Calculated properties

rhombohedral AlB3N4 (space group R3m, no. 160), at 4.5 GPa by PBE (remark: without LO-TO splitting) => highest optical phonon frequency at Γ 1218 1/cm
tetragonal Ga2Cu (space group P4/mmm, no. 123) by r2SCAN (remark: without LO-TO splitting) => highest optical phonon frequency at Γ 243 1/cm